DFT results

Compound & Space group & System & Functional & Remark & Result \\
\hline
In$_3$GaSe$_4$ & P3m1, No. 156 & uniaxial strain ε = -2.4% along [1$\bar{1}$00] & HSE06@PBE & - & calculated band gap 1.11 eV \\
GeCSe$_4$ & C2/m, No. 12 & - & PBEsol & - & electron effective mass 0.18 electron masses \\
HfGeTi$_2$O$_8$ & P422, No. 89 & constrained to the HfZrTi$_2$O$_8$ lattice & PBEsol & - & mean distance to the nearest neighbour 1.935 Å; mean distance from the Ge site to its 8 nearest neighbours 2.143 Å \\
Cs$_2$PbSnI$_6$ & P4/m, No. 83 & - & PET-OMAD-S (machine-learned potential) & without LO-TO splitting & highest zone-center phonon 109 cm⁻¹ \\
LiPbFeF$_6$ & P$\bar{3}$1c, No. 163 & - & PBE+U & - & formation energy -2.83 eV per atom \\
FePtPdNi & Pmmm & - & vdW-DF-cx & - & formation energy -0.12 eV per atom \\
GaAl3N4 & P-43m & - & PBEsol & doubtful & hole mass (harmonic mean over directions) 0.627 m_e \\
Rb2Au2I5Cl & Cm & -3% biaxial strain in the (100) plane & HSE06@PBE & - & calculated smallest direct gap 0.788 eV \\
Ti$_3$PtSi$_4$ & Pm, No. 6 & uniaxial strain ε = -3% along [001] & PBE & - & density of states within about 0.2 eV of the Fermi level 0.637 states/eV per atom \\
HfZr$_4$N$_5$ & C2/m, No. 12 & constrained to the HfTi$_4$N$_5$ lattice & LDA & - & density of states within about 0.2 eV of the Fermi level 0.263 states/eV per atom \\
trigonal Se & - & -1.2% isotropic strain within the (0001) plane & MACE-MPA-0+D3(BJ) (machine-learned potential) & doubtful: it relaxed to a cell whose proportions differ from the given one's by over 8% & energy relative to the unstrained cell 0.599 meV/atom; mean in-plane stress, positive in tension -0.280 GPa \\
Al4As3PO16 & I-4 & +1.5% uniaxial strain along [001] & PBE & - & energy relative to the unstrained cell 0.382 meV/atom; uniaxial stress, positive in tension 0.637 GPa \\
RbNaMg$_2$F$_6$ & P4/mmm, No. 123 & - & PBEsol & - & volume 12.6 Å³ per atom \\
Ti$_5$Nb$_2$N$_7$ & C2/m, No. 12 & ordered C2/m structure with 33% unlike-atom pairs & PET-OMat-S (machine-learned potential) & - & volume 10.0 Å³ per atom \\
1T-HfSe$_2$ & - & uniaxial strain ε = -0.5% along [11$\bar{2}$0] & rev-vdW-DF2 & - & volume 24.8 Å³ per atom \\
Sc$_3$InN$_4$ & P2$_1$/m, No. 11 & uniaxial strain ε = +1.5% along [100] & PBE & - & calculated smallest direct gap 0.927 eV \\